According to r2SCAN, Y$_{2}$S$_{3}$ (space group Pnma) has a conduction-band effective mass of 0.48 m_0.
According to r²SCAN+U, NiZnLa$_{2}$O$_{6}$ (space group C2/m) has a V$_{zz}$ at the La nucleus of -7.41 ×10²¹ V/m², a La-site field-gradient asymmetry parameter of 0.84, a modulus of the lanthanum nuclear quadrupole coupling e²Qq/h of 36.9 MHz, a max. NQR freq. (La) of 7.32 MHz, a V$_{zz}$ at the Zn nucleus of 0.49 ×10²¹ V/m² and a Zn-site field-gradient asymmetry parameter of 0.66.
According to r2SCAN, Li4Be3(PO4)3Cl (space group P-43n) has a bulk modulus divided by modulus of rigidity of 1.55, a longitudinal wave velocity of 7.50 km/s, a transverse sound velocity of 4.42 km/s, an average elastic wave velocity v$_{m}$ of 4.90 km/s, a θ$_{Debye}$ of 652 K and a glass limit of κ$_{lat}$ of 1.8 W/m-K.
At the r2SCAN level, Au$_{4}$MgSc$_{3}$ (space group R$\bar{3}$m) shows a density of states at the Fermi energy of 0.48 per eV per atom.
According to r²SCAN+rVV10, C$_{20}$H$_{40}$CoN$_{4}$O$_{12}$ (space group P$\bar{1}$) has an effective DOS N$_{v}$ (T = 300 K) of 6.5e+20 cm⁻³, an energy offset ΔE to the next same-spin valence band of 0.06 eV and an energy offset to the valence-band maximum of the other spin channel of 0.67 eV.
At the r²SCAN shifted to the HSE06 gap level, Al$_{6}$Ca$_{4}$O$_{13}$ (space group I$\bar{4}$3m) shows a long-wavelength limit of the optical refractive index n$_{∞}$ of 1.59, a high-frequency dielectric constant ε$_{∞}$ of 2.52, a refractive index at a wavelength of 589 nm of 1.60, a reciprocal dispersive power of 52, a lowest photon energy with direct absorption coefficient α$_{dir}$ ≥ 1 μm⁻¹ of 5.92 eV and a calculated absorption onset energy minus bandgap of 0.36 eV.
According to r2SCAN, SrPd5Sn3 (space group Cmcm) has an average volume per atom of 21.2 Å³ per atom.
At the r²SCAN+rVV10 level, YSrNaBr$_{6}$ (space group P$\bar{3}$1c) shows an E$_{hull}$ of 23 meV/atom, a cohesive energy (E$_{coh}$) of 3.94 eV/atom and a D$_{calc}$ of 3.76 g/cm3.